Computed values

Within MACE-MPA-0 (machine-learned potential), O₆RuSr₂Zr in I4/m, no. 87 is found to have a cell volume per atom of 13.5 A^3/atom.
Within DFT-PBE, substitutional arsenic on the sulfur site in a sheet of SSeTi (1/12 substitution) (remark: doubtful) is found to have a work function of 5.47 eV.
Within DFT-HSE06, the germanium-I(001) surface (H-capped slab of thickness 17.3 Å) is found to have an ionization potential of 4.85 eV.
Within PET-OMat-S (machine-learned potential), InGaAlP3 in P3m1 (remark: without LO-TO splitting) is found to have an ω_max(Γ) of 426 cm-1.